DFT results

[r2SCAN] ruthenium (P6₃/mmc), (0001) cleavage through a layer of substitutional Ta on Ru sites, 3.95 Ta atoms/nm² (1 per 4 primitive surface cells), charge-neutral supercell, cleaved between atomic layers 2.13 Å apart (remark: this method missed its lab check): E_seg per Ta atom (bulk → relaxed cleavage surface, negative values weaken cohesion) = -0.06 eV, relative change in relaxed W_sep vs. the pure crystal = -0.6 %